compound & space group & theory & result & experimental value \\
\hline
Rh$_{5}$Pt$_{6}$In & Cmmm & r2SCAN & resistivity × MFP, worst axis 8.49 ×10⁻¹⁶ Ω m²; transport spin polarization 19 % & - \\
Al$_{2}$TiO$_{5}$ & Cmc2$_{1}$ & r²SCAN shifted to the HSE06 gap & refractive index at 589 nm for light polarized along a 1.94; refractive index along the b axis at 589 nm 1.99; index of refraction along c at a wavelength of 589 nm 1.92 & Al2TiO5 (orthorhombic, Cmcm): refractive index = 2.04 (at 589 nm, greatest principal value) \\
Ta$_{2}$NbTe$_{6}$ & C2/m & r²SCAN+rVV10 & σ$_{abs}$/V for a small spherical nanoparticle in water at λ = 400–700 nm 13 μm²/μm³; σ$_{abs}$/V for a small spherical nanoparticle in water at λ = 700–1350 nm 7.0 μm²/μm³ & - \\
V$_{2}$MoGe$_{6}$ & C222 & r2SCAN & DOS at the Fermi level 0.28 per eV per atom & - \\
LiBrO$_{4}$·3H$_{2}$O & P6$_{3}$mc & r²SCAN+rVV10 shifted to the HSE06 gap & RI at 589 nm (polarization ⊥ c) 1.64; index of refraction along c at a wavelength of 589 nm 1.61 & - \\
HfV4Mo5 & P4/mmm & r2SCAN & D(E$_{F}$) with spin-orbit interaction 0.87 per eV per atom & - \\
CsCeP$_{2}$S$_{6}$ & P2$_{1}$/c & r²SCAN+rVV10 & K/μ 2.30; longitudinal speed of sound 3.51 km s⁻¹; transverse wave speed c$_{T}$ 1.84 km s⁻¹; average sound velocity 2.06 km s⁻¹; T$_{D}$ 207 K; κ$_{ph}$,min 0.46 W/(m·K) & - \\
Y$_{5}$Al$_{4}$ & C2/m & r2SCAN & shear modulus 37.0 GPa; tensile modulus 92.1 GPa; Poisson's ratio (μ) 0.24; ρ$_{calc}$ 3.89 g/cm^3; K 59.0 GPa; universal elastic anisotropy (A$_{U}$) 1.0 & - \\
Y$_{2}$RhSi & Amm2 & r2SCAN & Y 4d orbital occupancy per atom 2.0; centre of gravity of the occupied Y 4d states with respect to the Fermi energy -2.05 eV; Rh 4d orbital occupancy per atom 8.4; centre of gravity of the occupied Rh 4d states with respect to the Fermi energy -2.64 eV; Si 3p orbital occupancy per atom 3.1; centre of gravity of the occupied Si 3p states with respect to the Fermi energy -2.57 eV & - \\
Mg$_{6}$Pt & Cmcm & r2SCAN & optical dielectric constant (real part, 633 nm) -22; ε$_{2}$ at 633 nm 15 & - \\
Na4PaPu3S8 & R-3m & r2SCAN & DOS at the Fermi level 0.63 per eV per atom & - \\
Ba2OSe & Cmc21 & r²SCAN+rVV10 & elastic tensor component C$_{44}$ 13.7 GPa; elastic tensor component C$_{55}$ 11.5 GPa; elastic tensor component C$_{66}$ 0.2 GPa & - \\
Sr$_{2}$Pd$_{3}$BiSb$_{4}$ & P$\bar{4}$m2 & r²SCAN+rVV10 & DOS at the Fermi level 0.40 per eV per atom & - \\
Ti$_{6}$In$_{2}$P & P$\bar{6}$2m & r2SCAN & titanium 3d density of states at the Fermi energy per eV per titanium atom 0.80; indium 5s density of states at the Fermi energy per eV per indium atom 0.010; indium 5p density of states at the Fermi energy per eV per indium atom 0.14; phosphorus 3p density of states at the Fermi energy per eV per phosphorus atom 0.032 & - \\
CaLa$_{2}$Ga$_{6}$ & P6/mmm & r2SCAN & bulk modulus 66 GPa & - \\
YbMn$_{2}$Si$_{2}$ & I4/mmm & r2SCAN & average partial charge on ytterbium by Bader partitioning 1.44 e; average partial charge on manganese by Bader partitioning 0.32 e; average partial charge on silicon by Bader partitioning -1.04 e & - \\